Computed values

When MoSTe [R3m] (+2.4% biaxial strain in the (0001) plane, other dimensions held) is calculated with PBE+D3(BJ), the lowest optical phonon at the zone centre (negative if imaginary) is 159.8 cm⁻¹. We ran PET-MAD-S 1.6 (machine-learned potential) on AuZn2 [I4/mmm] (+2.25% uniaxial strain along [110], other dimensions held) and found that its lowest optical phonon at the zone centre (negative if imaginary) is 91.75 cm⁻¹. We ran PET-OMat-S (machine-learned potential) on B20 CoSi [P2₁3, No. 198] and found that its lowest optical phonon at the zone centre (negative if imaginary) is 180.2 cm⁻¹. We ran MACE-MPA-0 (machine-learned potential) on GaIn₃Sc₄N₈ [Pm, No. 6] and found that its lowest optical phonon at the zone centre (negative if imaginary) is 58.84 cm⁻¹. When In2GaPAs2 [P3m1] (+2% uniaxial strain along [0001]) is calculated with PBEsol, the lowest optical phonon at the zone centre (negative if imaginary) is 45.88 cm⁻¹. We ran PBE+D3(BJ) on 1T-NbSe2 [P-3m1] (-0.5% biaxial strain in the (0001) plane) and found that its lowest optical phonon at the zone centre (negative if imaginary) is 151.1 cm⁻¹. When Cu₂TeSe [P-6m2, No. 187] is calculated with revPBE, the lowest optical phonon at the zone centre (negative if imaginary) is 73.99 cm⁻¹. We ran PET-MAD-S 1.6 (machine-learned potential) on rock-salt LiCl [Fm-3m, No. 225] (+2% strain along the [111] axis, no transverse cell relaxation) and found that its lowest optical phonon at the zone centre (negative if imaginary) is 175.2 cm⁻¹. When K2NaCl3 [P-3m1] (+0.75% biaxial strain in the (0001) plane) is calculated with PBEsol, the lowest optical phonon at the zone centre (negative if imaginary) is 75.96 cm⁻¹, the mean electronic relative permittivity is 2.449, the long-wavelength refractive index (mean over directions) is 1.565 and the birefringence (extraordinary less ordinary index) is 0.003. When Ru2PtNiAl4 [Pm] is calculated with MACE-MPA-0 (machine-learned potential) (remark: doubtful: it relaxed to a cell whose proportions differ from the given one's by over 8%), the lowest optical phonon at the zone centre (negative if imaginary) is 56.17 cm⁻¹. We ran optB88-vdW on HfSSe [P3m1, No. 156] ([0001] axis strained uniaxially by +1.5%) and found that its lowest optical phonon at the zone centre (negative if imaginary) is 111.6 cm⁻¹. When Fe2Au3 [I4/mmm] is calculated with EAM (force field), the lowest optical phonon at the zone centre (negative if imaginary) is 60.66 cm⁻¹.